| Crystal | Symmetry | Case | Functional | Result |
|---|---|---|---|---|
| Na1 S2 Sc1 | R-3m | temperature: 300 | Boltzmann equation in r2SCAN | κ_l,avg (300 K, phonon BTE, r2SCAN) 6.46 W/m-K; r2SCAN phonon thermal conductivity κ_ph in the direction of poorest heat conduction at 300 K 3.27 W/m-K; lattice thermal conductivity anisotropy κ_max/κ_min at 300 K (r2SCAN) 2.5; r2SCAN average phonon linewidth-to-frequency ratio at 300 K 1.4 %; wave-like tunneling fraction of the lattice thermal conductivity at 300 K from the Boltzmann transport equation with r2SCAN 2 % |
| K3 O2 Tl1 | Imm2 | temperature: 300 | Boltzmann equation in r2SCAN | κ_l,avg (300 K, phonon BTE, r2SCAN) 0.94 W/m-K |
| Hf1 Pd1 S2 Se2 | P-3m1 | temperature: 300 | Boltzmann equation in r2SCAN+rVV10 | κ_l,avg (300 K, phonon BTE, r2SCAN) 19.99 W/m-K; smallest principal value of the lattice thermal conductivity tensor at 300 K from the Boltzmann transport equation with r²SCAN 1.45 W/m-K; wave-like tunneling fraction of the lattice thermal conductivity at 300 K from the Boltzmann transport equation with r2SCAN 0.0 % |
| Cu1 Ho1 S2 | Pnma | temperature: 300 | Boltzmann equation in r2SCAN+rVV10 | κ_l,avg (300 K, phonon BTE, r2SCAN) 2.32 W/m-K; smallest principal value of the lattice thermal conductivity tensor at 300 K from the Boltzmann transport equation with r²SCAN 1.93 W/m-K; ratio of maximum to minimum directional lattice thermal conductivity at 300 K from the Boltzmann transport equation with the r2SCAN functional 1.51; r2SCAN+vdW average phonon linewidth-to-frequency ratio at 300 K 4.0 %; coherence fraction κ_C/(κ_P + κ_C) at 300 K in vdW-corrected r2SCAN 8 % |
| K1 P1 Zn1 | P-6m2 | temperature: 300 | Boltzmann equation in r2SCAN | κ_l,avg (300 K, phonon BTE, r2SCAN) 6.50 W/m-K |
| Ca2 Sb2 Te1 Yb2 | P2₁2₁2₁ | temperature: 300 | Boltzmann equation in r2SCAN+rVV10 | κ_l,avg (300 K, phonon BTE, r2SCAN) 1.30 W/m-K; smallest principal value of the lattice thermal conductivity tensor at 300 K from the Boltzmann transport equation with r²SCAN 1.30 W/m-K; ratio of maximum to minimum directional lattice thermal conductivity at 300 K from the Boltzmann transport equation with the r2SCAN functional 1.01; r2SCAN+vdW average phonon linewidth-to-frequency ratio at 300 K 1.7 % |
| orthorhombic yttrium cobaltite | - | temperature: 300 | Boltzmann equation in r2SCAN | κ_l,avg (300 K, phonon BTE, r2SCAN) 10.34 W/m-K; r2SCAN phonon thermal conductivity κ_ph in the direction of poorest heat conduction at 300 K 10.31 W/m-K; lattice thermal conductivity anisotropy κ_max/κ_min at 300 K (r2SCAN) 1.0; r2SCAN average phonon linewidth-to-frequency ratio at 300 K 1.2 %; wave-like tunneling fraction of the lattice thermal conductivity at 300 K from the Boltzmann transport equation with r2SCAN 4 % |
| ordered NaNbTe₀.₅S₁.₅ | R3m | temperature: 300 | Boltzmann equation in r2SCAN | κ_l,avg (300 K, phonon BTE, r2SCAN) 7.90 W/m-K |
| K1 O2 Y1 | R-3m | temperature: 300, grain: 20 | Boltzmann equation in r2SCAN | κ_l,avg (300 K, phonon BTE, r2SCAN) 8.85 W/m-K; smallest principal value of the lattice thermal conductivity tensor at 300 K from the Boltzmann transport equation with r²SCAN 4.64 W/m-K; ratio of maximum to minimum directional lattice thermal conductivity at 300 K from the Boltzmann transport equation with the r2SCAN functional 2.36; average phonon linewidth-to-frequency ratio at 300 K from the Boltzmann transport equation with r2SCAN 1.8 %; wave-like tunneling fraction of the lattice thermal conductivity at 300 K from the Boltzmann transport equation with r2SCAN 2 %; phonon thermal conductivity for 20 nm grains at 300 K calculated with r2SCAN 4.4 W/m-K |
| Br1 Cl1 Zr1 | P-3m1 | temperature: 300 | Boltzmann equation in r2SCAN+rVV10 | κ_l,avg (300 K, phonon BTE, r2SCAN) 17.48 W/m-K |
| C3 Ca3 Co1 N3 | P6₃/m | temperature: 300 | Boltzmann equation in r2SCAN | κ_l,avg (300 K, phonon BTE, r2SCAN) 2.03 W/m-K |
| Ag3 P2 Rb3 | R-3m | temperature: 300 | Boltzmann equation in r2SCAN | κ_l,avg (300 K, phonon BTE, r2SCAN) 0.75 W/m-K; smallest principal value of the lattice thermal conductivity tensor at 300 K from the Boltzmann transport equation with r²SCAN 0.72 W/m-K; ratio of maximum to minimum directional lattice thermal conductivity at 300 K from the Boltzmann transport equation with the r2SCAN functional 1.06 |